Task: estimate the r2SCAN result for an In atom (bonded to 6 O; 2.63 Å from the defect) at interstitial H (charge -1; as a hydroxyl; nearest metals In at 2.6 Å, In at 2.8 Å, In at 2.9 Å, Ga at 3.0 Å and In at 3.1 Å) in amorphous InGaZnO_x (In/Ga/Zn molar ratio 2/2/1) (remark: such values missed their lab check, which had only other elements; a learned potential made the glass; the structure isn't a minimum in HSE06; metals trap two of the electrons, and in HSE06 such forms are almost never as stable as charge +1; includes a lasting rearrangement of the glass).
Answer: ¹¹⁵In quadrupole coupling C_Q (eQV_zz/h) 227 MHz and electric-field-gradient (EFG) asymmetry η 0.29